- hP16-WB3 (P63/mmc): r²SCAN electronic density of states near the Fermi level (within about 0.4 eV) 0.084 states/eV per atom
- W5Mo2C7 (P-6m2), Zr substituting for W (site 1 of 3), 20% Zr: rMGGAC electronic density of states near the Fermi level (within about 0.4 eV) 0.277 states/eV per atom